Compound; Space group; Theory; Formation energy from the elements [eV/atom]
ordered Mg0.8Cd0.2Te; P3m1, no. 156; HSE06 hybrid DFT; -0.95
bcc Ba; -; r2SCAN+rVV10; 0.00
KLi2P; Pmmn; r2SCAN+rVV10; -0.66
Cr5Se6S2; C2/m, no. 12; r2SCAN meta-GGA; -0.84